Calculated properties

When Hf0.5Zr0.5O2:Ba,W (3.12 and 3.12 cat%, respectively) in the monoclinic P21/c phase (stress-free, Hf15Zr15BaWO64 SQS supercell, one configuration) is calculated with r2SCAN+rVV10, the effective coordination number of Ba is 6.6, the mean bond length at Ba sites is 2.477 Å, the effective coordination number of Hf is 6.7, the mean bond length at Hf sites is 2.129 Å, the effective coordination number of Zr is 6.7 and the mean bond length at Zr sites is 2.142 Å.

We ran r2SCAN+rVV10 on Ba-doped antipolar orthorhombic Pbca HfO2 with 6.25% Ba on the cation sites and 3.12% charge-compensating O vacancies on the O sites (in-plane cell vectors of the polar phase's (111) plane scaled by -2% biaxial strain, own orientation of lowest energy, one special quasi-random Hf30Ba2O62 cell) and found that its effective coordination number of Ba is 7.2, its mean bond length at Ba sites is 2.622 Å, its effective coordination number of Hf is 6.5, its mean bond length at Hf sites is 2.115 Å, its effective coordination number of O is 3.2 and its mean bond length at O sites is 2.115 Å.